DFT results

Compound, Symmetry, Functional, Isotropic shear modulus μ (Hill approximation) [GPa], Polycrystalline Young's modulus (Hill) [GPa], Poisson's ratio (Voigt–Reuss–Hill average), Aggregate compressional wave velocity VP [km s⁻¹], Transverse wave speed cT in a polycrystalline solid [km s⁻¹], Elastic Debye temperature θD [K]
ordered HgSe0.25Te0.75, "Pmm2, orthorhombic", PET-OMat-S (machine-learned potential), 13.97, 36.85, 0.319, 2.661, 1.371, 139.3